First-principles data

VRuFePt [Pmmm], neutral vanadium-on-Fe antisite, 32-atom host supercell; r2SCAN meta-GGA (remark: doubtful); density of states within about 0.4 eV of the Fermi level 0.695 states/eV per atom; spin polarisation near the Fermi level -41.02 %; net spin moment of the cell 13.52 μB; largest spin moment on one atom 3.160 μB
Ru2Co3NiAl6 [Pmmm], neutral Ni-on-Al antisite (NiAl) (next to 6 Al, 4 Co, 2 Ni and 2 Ru), 24-atom host supercell; HSE06 hybrid DFT; density of states within about 0.4 eV of the Fermi level 0.279 states/eV per atom; spin polarisation near the Fermi level -11.73 %; net spin moment of the cell 6.414 μB; largest spin moment on one atom 1.355 μB
HfZrTiN3 [P-6m2], C substituting for N (next to 3 Hf, 2 N and 3 Ti), 1 in 24; HSE12s; density of states within about 0.4 eV of the Fermi level 0.223 states/eV per atom
silver (Ag) [Fm-3m], substitutional Ir impurity (IrAg), 1/27 substitution; DFT-LDA (remark: doubtful); density of states within about 0.4 eV of the Fermi level 0.275 states/eV per atom
La2Ni2Sn [P2/m]; r2SCAN+rVV10; density of states within about 0.4 eV of the Fermi level 0.735 states/eV per atom
ZrNb3C3 [R3m], neutral Zr vacancy, 28-atom cell; HSE06 hybrid DFT; density of states within about 0.4 eV of the Fermi level 0.430 states/eV per atom
L21 FeCo2Ga, Cd replacing Fe (CdFe), 1/8 substitution; r2SCAN+rVV10; density of states within about 0.4 eV of the Fermi level 0.531 states/eV per atom; spin polarisation near the Fermi level -30.18 %; net spin moment of the cell 38.11 μB; largest spin moment on one atom 2.982 μB
T′-lanthanum cuprate; HSE06 hybrid DFT; density of states within about 0.4 eV of the Fermi level 0.092 states/eV per atom
iridium oxide (IrO2) [Pa-3]; GGA-PBEsol; density of states within about 0.4 eV of the Fermi level 0.607 states/eV per atom
NdRu4Sb12 [Im-3]; MVS; density of states within about 0.4 eV of the Fermi level 0.594 states/eV per atom; spin polarisation near the Fermi level 17.06 %; largest spin moment on one atom 3.165 μB
NbMo11Al4 [Amm2], neutral Mo vacancy (site 5 of 6), 32-atom cell; rev-vdW-DF2; density of states within about 0.4 eV of the Fermi level 0.592 states/eV per atom
ScPtAl [Pnma], neutral Sc-on-Pt antisite, 24-atom cell; GGA-PBEsol; density of states within about 0.4 eV of the Fermi level 0.614 states/eV per atom
La2Cu3Ga [Fmmm]; r2SCAN meta-GGA; density of states within about 0.4 eV of the Fermi level 0.789 states/eV per atom
BaPtZnIn [R3m], Al replacing Pt (AlPt), 1/8 substitution; GGA-PBEsol; density of states within about 0.4 eV of the Fermi level 0.564 states/eV per atom
HfZrTi4N6 [P3m1], neutral Zr vacancy, 48-atom cell; HSE06 hybrid DFT; density of states within about 0.4 eV of the Fermi level 0.302 states/eV per atom
NiAs-type titanium monoselenide; DFT-LDA; density of states within about 0.4 eV of the Fermi level 0.717 states/eV per atom